Compound & System & Functional & Remark & E$_{seg}$ relative to a substitutional site in bulk W (negative if bound) [eV] \\
\hline
Re-doped Σ3 (112)[1$\bar{1}$0] symmetric tilt grain boundary in bcc W & substitutional at a W site 1.4 Å from the GB plane, one solute per 0.74 nm² & DFT-r2SCAN & this method missed its lab check & -0.25 \\
silicon segregated at the W(001)∥TiN(001) coincidence interface & substituting at the W site of greatest compression, areal density one solute per 0.80 nm², 8:9 cell matching, rotation angle 45°, TiN in-plane strains of -0.2% and -0.2% & DFT-r2SCAN & not checked against measurements; an idealized interface, with no sites tried inside the TiN & -1.73 \\